Task: estimate the PET-MAD-S 1.6 (machine-learned potential) result for a (11-20) slab of rhombohedral BiSb (No. 160) (9.0 Å film).
Answer: specific surface energy 0.39 J m-2